At the hybrid DFT (HSE06) level, MgRhCu2 (I-4m2) (remark: doubtful: it includes the strain energy of another functional's geometry) shows a formation energy from the elements of -0.22 eV per atom.
According to GAM, rhombohedral Al2In2PAs3 (R3m) has a formation energy from the elements of 0.05 eV per atom.
According to DFT (r2SCAN), BaTiN2 (P4/nmm) has a formation energy from the elements of -1.57 eV per atom.
At the DFT (LDA) level, trigonal RuNb2 (P-3m1) shows a formation energy from the elements of -0.19 eV per atom.
At the TM level, cubic RhHfLiSi (F-43m) shows a formation energy from the elements of -0.80 eV per atom.
At the DFT (r2SCAN) level, tetragonal Al6P5As (P-4m2) shows a formation energy from the elements of -0.73 eV per atom.
At the DFT-PBEsol level, tetragonal AlNa2H5 (P4/mmm) shows a formation energy from the elements of -0.16 eV per atom.
According to BEEF-vdW, Sn4SSe2Te (P4/mmm) has a formation energy from the elements of -0.39 eV per atom.
At the DFT (r2SCAN) level, hexagonal Ga3Ag2Ba (P6/mmm) shows a formation energy from the elements of -0.28 eV per atom.
According to PET-OMAD-S (machine-learned potential), rhombohedral RhKSe2 (R3m) has a formation energy from the elements of -0.72 eV per atom.
At the MACE-MPA-0 (machine-learned potential) level, hexagonal Ti4SbN2S (P-6m2) shows a formation energy from the elements of -1.35 eV per atom.
At the MS2 level, MgLaPd2Al (I-4m2) shows a formation energy from the elements of -0.70 eV per atom.
At the hybrid DFT (HSE06) level, cubic Pt7Te (Fm-3m) (remark: doubtful: it includes the strain energy of another functional's geometry) shows a formation energy from the elements of 0.00 eV per atom.
According to optB88-vdW, monoclinic PtSrAs2 (P2/m) has a formation energy from the elements of -0.84 eV per atom.
According to DFT (LDA), Y3Ni2Cu (P4/mmm) (remark: doubtful: it includes the strain energy of another functional's geometry) has a formation energy from the elements of -0.30 eV per atom.
At the DFT-PBEsol level, tetragonal Na2KCsS2 (P4mm) shows a formation energy from the elements of -1.09 eV per atom.
According to DFT (r2SCAN), chalcopyrite SnZnN2 has a formation energy from the elements of -0.08 eV per atom.
At the SCAN+rVV10 level, tetragonal TaGaBa2O6 (P4/mmm) shows a formation energy from the elements of -3.07 eV per atom.
According to hybrid DFT (HSE06), LuTaO4 (C2/m) (remark: doubtful: it includes the strain energy of another functional's geometry) has a formation energy from the elements of -3.34 eV per atom.
According to rev-vdW-DF2, rhombohedral HfHgO3 (R-3c) (remark: doubtful: it includes the strain energy of another functional's geometry) has a formation energy from the elements of -2.38 eV per atom.
At the r2SCAN+rVV10 level, monoclinic Nb2W2S4TeSe3 (Pm) shows a formation energy from the elements of -0.87 eV per atom.
At the hybrid DFT (HSE06) level, orthorhombic InAuNi (Imma) (remark: doubtful: it includes the strain energy of another functional's geometry) shows a formation energy from the elements of -0.15 eV per atom.
At the DFT (r2SCAN) level, YZnIn2 (P4/mmm) shows a formation energy from the elements of -0.47 eV per atom.
According to DFT-PBEsol, rhombohedral ZnSc2GeO6 (R3) has a formation energy from the elements of -2.60 eV per atom.
At the PET-MAD-S 1.6 (machine-learned potential) level, orthorhombic AlGa2InAs4 (Pmm2) shows a formation energy from the elements of -0.46 eV per atom.
According to DFT (LDA), rhombohedral ScYSb2 (R-3m) has a formation energy from the elements of -1.13 eV per atom.
According to rMS-RPBEl, hexagonal HfYB4 (P6/mmm) (2 + 2 superlattice) has a formation energy from the elements of -0.81 eV per atom.
At the DFT (LDA) level, tetragonal CuTi5 (P4/mmm) shows a formation energy from the elements of -0.03 eV per atom.
At the DFT-PBEsol level, CaCu3B2 (P6/mmm) shows a formation energy from the elements of 0.12 eV per atom.
At the DFT-PBEsol level, ScRuPtSn (I-4m2) shows a formation energy from the elements of -0.73 eV per atom.
According to DFT-PBEsol, cubic TaFe2Ge (Fm-3m) has a formation energy from the elements of -0.31 eV per atom.
According to DFT-PBEsol, rhombohedral Ca4P2ClI (R-3m) has a formation energy from the elements of -1.62 eV per atom.